Simulation summary

1. 2H-WSe2 (space group P63/mmc), interstitial Ni: DD-RSH-CAM (remark: this charge state isn't settled) distance from the Ni atom to its nearest neighbour, Se (charge +2) 2.53 Å, distance from the Ni atom to its nearest neighbour, Se (charge +1) 2.30 Å, distance from the Ni atom to its nearest neighbour, Se (charge 0) 2.31 Å
2. As2Se3 (space group C2/m), interstitial Ni: HSE06 distance from the Ni atom to its nearest neighbour, Se (charge +2) 2.56 Å, distance from the Ni atom to its nearest neighbour, As (charge +1) 2.35 Å, distance from the Ni atom to its nearest neighbour, As (charge 0) 2.24 Å